Task: estimate the DFT (PBEsol) result for Au1 Pd1 Sb2 (No. 164) (at a pressure of 2 GPa).
Answer: K0 118 GPa